Calculated properties

Calculations on ordered GaP0.4As0.4Sb0.2 (R3m, rhombohedral) with GGA-PBEsol yield a calculated energy band gap of 0.0 eV.

With PBE+D3(BJ), we obtain for indium monobismuthide (InBi) (P4/nmm, tetragonal) (under uniaxial strain of -1.2% in the [001] direction) (remark: doubtful) a DOS near EF (about ±0.2 eV) of 0.319 states/eV per atom.

With rVV10, we obtain for ZrSn3Te8 (P-3m1) a mean atomic volume of 33 Å3/atom.

With HSE06@PBE, we obtain for Mg3Se2S (Cmc21, orthorhombic) (biaxial ε∥ = +1%, (010) plane) a calculated energy band gap of 3.8 eV.

With LAK, we obtain for HfGeSi2N4O2 (P1, triclinic) a direction-averaged hole mass mh (harmonic mean) of 2.660 m₀.

Calculations on Ta2ZrMgO8 (Cm, monoclinic) (fixed CdZrTa2O8 cell) with GGA-PBE yield a calculated energy band gap of 3.5 eV.

With GGA-PBEsol, we obtain for ordered Al0.75Ga0.25N (Pm-3m, cubic) (at 8 gigapascals) a mean atomic volume of 8 Å3/atom.

Calculations on ordered Cd0.5Zn0.5S (P3m1, trigonal) (biaxial ε∥ = -2.4%, (0001) plane) with HSE yield a calculated Eg (direct) of 2.380 eV.

Calculations on NiCoMn (P3m1, trigonal) with MACE-MPA-0 (machine-learned potential) (remark: without LO-TO splitting) yield a highest phonon wavenumber at q = 0 (without LO–TO splitting) of 226 cm⁻¹.

Calculations on C15 Pd2Sr with DFT-LDA yield a DOS near EF (about ±0.2 eV) of 0.476 states/eV per atom.

With PBE+D4, we obtain for Al3BN4 (P-43m, cubic) a mean atomic volume of 9 Å3/atom.

With MACE-MPA-0 (machine-learned potential), we obtain for NiPtFeCr (Pmm2, orthorhombic) a mean atomic volume of 13 Å3/atom.

Calculations on V2Ta4SrO16 (Amm2, orthorhombic) with PBE+U yield an enthalpy of formation of -3.0 eV/atom.

With GGA-PBEsol, we obtain for B2AsPO8 (I-4, tetragonal) a crystallographic density Dx of 3.186 g/cc, a ⟨dNN⟩ of 1.496 Å, a cell parameter a of 6.286 Å, a unit cell dimension c of 13.48 Å and an average distance from the B site to its 4 nearest neighbors of 1.470 Å.

Calculations on CoRuMoNb (Pmmm, orthorhombic) (biaxial ε∥ = +2.4%, (001) plane) with GGA-PBEsol yield a mean atomic volume of 14 Å3/atom.

Calculations on t-zirconium oxide (under uniaxial strain of +3% in the [110] direction) with DFT-LDA yield a calculated Eg (direct) of 3.781 eV. Measurements on ZrO2 (tetragonal, P42/nmc) find a smallest direct gap of 5.87 eV (film, nanostructure, 5 nm layers in Al2O3 nanolaminate, Al2O3 absorption subtracted, optical transmission and reflection).